compound; space group; system; method; remark; result; measured
FeMo; P4/nmm; -; DFT (r2SCAN); not the ground state; "crystallographic density D_x 9.110 g cm⁻³; ⟨d_NN⟩ 2.595 Å; lattice parameter along the a axis 3.081 Å; unit-cell parameter c 5.828 Å; average distance from the Fe site to its 8 nearest neighbors 2.595 Å"; FeMo (P42/mnm): density = 9 g/cm³
C15b MgNi4Y; -; uniaxial strain ε = -1% along [110]; DFT (r2SCAN); -; "crystallographic density D_x 6.940 g cm⁻³; ⟨d_NN⟩ 2.563 Å; d_min(Mg–first shell) 2.851 Å; longest Mg bond length in the first coordination shell 3.007 Å; ⟨ε_⊥⟩ 0.299 %"; -
Al2N4SiZn; I-42m; -; DFT (PBEsol); -; "crystallographic density D_x 4.080 g cm⁻³; ⟨d_NN⟩ 1.824 Å; lattice parameter along the a axis 4.409 Å; unit-cell parameter c 8.521 Å; average distance from the Si site to its 4 nearest neighbors 1.755 Å"; -
HgPb4Se5; R-3m; -; hybrid DFT (HSE06); -; "crystallographic density D_x 8.435 g cm⁻³; ⟨d_NN⟩ 3.022 Å; lattice parameter along the a axis 4.309 Å; unit-cell parameter c 52.30 Å; average distance from the Hg site to its 6 nearest neighbors 2.920 Å"; -
Cd5Pb2S6Se; R3m; -; DFT (r2SCAN); -; "crystallographic density D_x 5.219 g cm⁻³; ⟨d_NN⟩ 2.601 Å; lattice parameter along the a axis 4.202 Å; unit-cell parameter c 77.89 Å; average distance from the Pb site to its 4 nearest neighbors 2.883 Å"; -
LaPtSbO6; P312; -; DFT (r2SCAN); -; "crystallographic density D_x 7.293 g cm⁻³; ⟨d_NN⟩ 2.051 Å; lattice parameter along the a axis 5.279 Å; unit-cell parameter c 5.206 Å; average distance from the Pt site to its 6 nearest neighbors 2.022 Å"; -
Cu2InNi2Sc; P-4m2; -; DFT (r2SCAN); -; "crystallographic density D_x 8.051 g cm⁻³; ⟨d_NN⟩ 2.568 Å; lattice parameter along the a axis 4.906 Å; unit-cell parameter c 6.928 Å; average distance from the Sc site to its 16 nearest neighbors 2.907 Å"; -
GeSc4Se3; P2/c; -; DFT (r2SCAN); -; "crystallographic density D_x 4.902 g cm⁻³; ⟨d_NN⟩ 2.686 Å; lattice parameter along the a axis 6.740 Å; lattice constant b 7.773 Å; unit-cell parameter c 6.712 Å; interaxial angle β in the conventional cell 109.5 degrees"; -
CaIn3; Pm-3m; -; DFT (r2SCAN); -; "crystallographic density D_x 6.189 g cm⁻³; ⟨d_NN⟩ 3.316 Å; lattice parameter along the a axis 4.690 Å; average distance from the In site to its 12 nearest neighbors 3.316 Å"; -
Au3VS3Te; R3m; -; DFT (PBEsol); -; "crystallographic density D_x 7.245 g cm⁻³; ⟨d_NN⟩ 2.357 Å; lattice parameter along the a axis 8.465 Å; unit-cell parameter c 9.591 Å; average distance from the Au site to its 6 nearest neighbors 2.635 Å"; -
Al2PAs; P-4m2; -; DFT (r2SCAN); -; "crystallographic density D_x 3.067 g cm⁻³; ⟨d_NN⟩ 2.400 Å; lattice parameter along the a axis 3.941 Å; unit-cell parameter c 5.572 Å; average distance from the Al site to its 4 nearest neighbors 2.413 Å"; -
ordered Cd0.25Hg0.5Zn0.25Te; R3m; -; DFT (r2SCAN); -; "crystallographic density D_x 8.345 g cm⁻³; ⟨d_NN⟩ 2.970 Å; lattice parameter along the a axis 4.232 Å; unit-cell parameter c 41.92 Å; average distance from the Cd site to its 6 nearest neighbors 3.024 Å"; -
Co5Ti6; Immm; -; DFT (r2SCAN); -; "crystallographic density D_x 6.456 g cm⁻³; ⟨d_NN⟩ 2.501 Å; lattice parameter along the a axis 4.071 Å; lattice constant b 5.992 Å; unit-cell parameter c 12.27 Å; average first-shell bond length around the Ti site 2.725 Å"; -
Pb6GeSi5; P3m1; -; DFT (r2SCAN); -; "crystallographic density D_x 6.723 g cm⁻³; ⟨d_NN⟩ 2.599 Å; lattice parameter along the a axis 4.311 Å; unit-cell parameter c 22.35 Å; average distance from the Pb site to its 4 nearest neighbors 2.806 Å"; -
Co2RuSc4Zn; R-3m; -; DFT (r2SCAN); -; "crystallographic density D_x 5.993 g cm⁻³; ⟨d_NN⟩ 2.720 Å; lattice parameter along the a axis 4.486 Å; unit-cell parameter c 22.14 Å; average distance from the Co site to its 14 nearest neighbors 2.937 Å"; -
Heusler Co2MnSi; Fm-3m; +1.6% biaxial strain parallel to (001); DFT (PBEsol); -; "crystallographic density D_x 7.652 g cm⁻³; ⟨d_NN⟩ 2.420 Å; d_min(Si–first shell) 2.420 Å; longest Si bond length in the first coordination shell 2.420 Å; (001) out-of-plane strain -1.706 %"; -